[DFT-r2SCAN] Ca2Pd2Bi (Fdd2): bulk modulus = 59 GPa
[r2SCAN+rVV10] KLa2Se3 (P-3m1, #164): bulk modulus = 45 GPa
[DFT-r2SCAN] Ra3MoN4 (Pbca, #61): bulk modulus = 47 GPa
[r2SCAN+rVV10] SmGaSb2 (C2221, #20): bulk modulus = 69 GPa
[r2SCAN+rVV10] CuAsTe (C2/m, #12): bulk modulus = 30 GPa
[DFT-r2SCAN] Cd3Zn2TeSe4 (Imm2, #44): bulk modulus = 52 GPa
[DFT-r2SCAN] CsSrI3 (Cmcm): bulk modulus = 13 GPa
[r2SCAN+rVV10] Si2BP (I-42d): bulk modulus = 127 GPa